formula & symmetry & case & method & result \\
\hline
trigonal N$_2$Sc$_3$ & P$\bar{3}$m1, trigonal & biaxially strained by +0.5% in the (0001) plane & r2SCAN meta-GGA & unit cell dimension a 3.227 Å; unit cell dimension c 7.906 Å; crystal density 3.793 g/cm^3; average nearest-neighbor distance ⟨d$_{NN}$⟩ 2.204 Å; shortest Sc–neighbor distance in the first coordination shell 2.181 Å; maximum first-shell bond length around scandium 2.296 Å \\
orthorhombic Cd$_2$STe & Pmn2$_1$, orthorhombic & external pressure of 1.5 GPa & HSE06 hybrid DFT & unit cell dimension a 4.354 Å; cell length b 8.757 Å; unit cell dimension c 6.110 Å; crystal density 5.481 g/cm^3; average nearest-neighbor distance ⟨d$_{NN}$⟩ 2.597 Å; shortest Cd–neighbor distance in the first coordination shell 2.526 Å \\